formula; symmetry; case; functional; result
monoclinic K2H2SSe; #6; -; rMGGAC; theoretical smallest direct gap 4.230 eV
monoclinic CsRb5C2O6F2; #6; -; HISS+SOC; theoretical band gap 5.92 eV
B2NP; P-4m2; -; DFT (LDA); mean electron mass 0.23 electron masses
tetragonal Zn2GeTe4; #121; +0.75% uniaxial strain along [100]; r2SCAN+D3(BJ)-ATM; theoretical band gap 0.94 eV